First-principles data

At the DFT (LDA) level, Y3 Zn1 [P4/mmm] shows an electronic density of states near the Fermi level (within about 0.4 eV) of 1.319 states/eV per atom.